Simulation summary

[GGA-PBEsol] 4-atom Re cluster on bare W-terminated WC(0001), unreacted with the surface (remark: the same calculation in r2SCAN+rVV10 missed its lab check): energy of the heaped or upright form less the flat-lying form = 1.71 eV
[HSE06 hybrid DFT] hafnon (HfSiO4), P–Al defect pair (P_{Si}–Al_{Si}), charge +1, spin 1/2, about Cs symmetry, nucleus: P with 4 O at 1.54 Å, part of the defect, 5.23 Å from the atom with the most spin (remark: the isotropic part lacks core polarization): principal ³¹P hyperfine value (smallest in size) = -0.24 MHz, principal ³¹P hyperfine value (middle in size) = -0.27 MHz, principal ³¹P hyperfine value (largest in size) = 0.38 MHz
[r2SCAN+rVV10] GaAs(100)-(2×2), ending in As dimers with one H each, etch step *AsH + HI(g) → I (on 2 Ga) + *AsH-H (HI splitting its H-I bond), 1.28 nm² cell (remark: not checked against measurements): adsorption energy before reaction (negative if bound) = -0.39 eV, reaction energy (from the separated reactants to the product) = -0.94 eV
[GGA-PBEsol] zinc blende Zn0.67Mg0.33O with Sr on 16.7% of the cation sites, stress-free, one quasi-random Zn24Mg16Sr8O48 cell (remark: not checked against measurements): lattice constant a = 4.695 Å